Computed values

crystal, method, remark, result
Ir(001) on LaAlO3(10−10) (rhombohedral perovskite structure), r2SCAN+rVV10, this method failed a lab check: a work of adhesion's change between two substrates, W_sep 1.36 J/m^2; W_adh (upper limit 2 × metal surface energy) 1.36 J/m^2; wetting angle 128 deg
"film of Cu(111) on Ni₃Sn₄(201̄), coincidence cell 3", r2SCAN+rVV10, -, W_sep 2.60 J/m^2; minimum distance across the interface d_min 2.41 Å; contact potential difference Φ(Cu) − Φ(Ni₃Sn₄) 0.485 eV